DFT results

[r2SCAN] BiCd₂InO₆ (R3): directional harmonic mean hole mass ⟨1/mh*⟩⁻¹ = 2.146 m_e
[rVV10] Br₆Ni₂Zn (P3̄1m), same cell size and shape as CdNi₂Br₆ (remark: doubtful): directional harmonic mean hole mass ⟨1/mh*⟩⁻¹ = 1.095 m_e
[N12] Ni₂Si₂TiZr (P4̄m2): directional harmonic mean hole mass ⟨1/mh*⟩⁻¹ = 0.964 m_e, shear modulus (VRH average) = 87.65 GPa, isotropic Young's modulus in the Voigt–Reuss–Hill (VRH) scheme = 224.1 GPa, C11 = 290.2 GPa, C12 = 107.5 GPa
[TASK] Cl₂HNa (Pnnm), +3% [010] uniaxial strain: directional harmonic mean hole mass ⟨1/mh*⟩⁻¹ = 1.895 m_e